Computed values

We ran rev-vdW-DF2 on the N adsorbate on a Si-terminated tetragonal WSi2(112) slab (the most weakly bound atom of an adsorbed layer of 9.7 N atoms/nm² (8 per cell), with the others left on the surface, most stable site) (remark: the layer reconstructs the surface, and other reconstructions may be lower; metastable, as a structure with one of the layer's atoms under the surface lies lower) and found that its max. host atom displacement (combined effect of all N in the cell) is 1.78 Å and its E_strain of the host lattice (whole cell, due to all N atoms) is 6.04 eV.

When interstitial hydrogen just below the silicon-terminated (021) surface of ZrSi2 (axes c < a < b, the most weakly bound atom of an adsorbed layer of 9.8 H atoms/nm² (6 per cell), with the others left on the surface, most stable site up to 2.58 Å deep) is calculated with rev-vdW-DF2, the max. host atom displacement (combined effect of all H in the cell) is 0.26 Å and the E_strain of the host lattice (whole cell, due to all H atoms) is 0.59 eV.